Calculated properties

We ran r²SCAN+U on CdNiFe4O8 in R3m and found that its theoretical bandgap is 1.82 eV.

When Sb2OF8 in P2/c is calculated with DD-RSH-CAM with spin-orbit coupling, the theoretical bandgap is 8.23 eV.

We ran HSE06 on Bi15Sc16HfS48 in R3 and found that its theoretical bandgap is 0.49 eV.

We ran HSE06+D3 on MgSnF4 in C2 and found that its theoretical bandgap is 4.53 eV.

We ran r²SCAN on KCaBr3 in Cmcm and found that its theoretical bandgap is 5.12 eV.

We ran HSE06 on SrZn(CO3)2 in R-3 and found that its theoretical bandgap is 6.12 eV.

We ran HSE06 on In12Sb3AsO28 in C2/m and found that its theoretical bandgap is 2.37 eV.

We ran HSE06 on ScIn(BO3)2 in R-3 and found that its theoretical bandgap is 5.98 eV.

When cubic HfMo2O8 in P2_13 is calculated with r²SCAN, the theoretical bandgap is 3.97 eV.

When Tb3GaTe2 in Immm is calculated with HSE06 (remark: 4f levels left out), the theoretical bandgap is 0.00 eV.

We ran HSE06 on MgRu2O6 in P42/mnm and found that its theoretical bandgap is 1.34 eV.

We ran r²SCAN on ErRhPb in P-62m (remark: 4f levels left out) and found that its theoretical bandgap is 0.00 eV.

When Ag2OsBr6 in R-3 is calculated with HSE06, the theoretical bandgap is 1.17 eV.

We ran r²SCAN on Zr5BN4 in R-3m and found that its theoretical bandgap is 0.00 eV.

When GaAlSb2 in R3m is calculated with HSE06+D3, the theoretical bandgap is 1.21 eV.

When Ag2CdSnTeSe3 in Cm is calculated with HSE06, the theoretical bandgap is 0.58 eV.

We ran DD-r²SCANH with spin-orbit coupling on HgZn2Se3 in Cc and found that its theoretical bandgap is 1.48 eV.

When Na7Sr8CaMn8H48 in F222 is calculated with HSE06, the theoretical bandgap is 0.92 eV.

When IrGa15Si8Te8 in C2 is calculated with HSE06, the theoretical bandgap is 0.00 eV.

We ran DD-r²SCANH with spin-orbit coupling on sillenite Bi12SiO20 and found that its theoretical bandgap is 3.73 eV. When it is measured, the band gap is 3.25 eV (sillenite, single crystal).

When Zn4TeSe3 in R3m is calculated with HSE06, the theoretical bandgap is 1.51 eV.

We ran r²SCANh on PbBe15Se8S8 in Fmm2 and found that its theoretical bandgap is 1.95 eV.

We ran HSE06 on ZnAlPSe in R3m and found that its theoretical bandgap is 2.89 eV.

We ran r²SCAN on K2AuBi in Cmcm and found that its theoretical bandgap is 1.25 eV.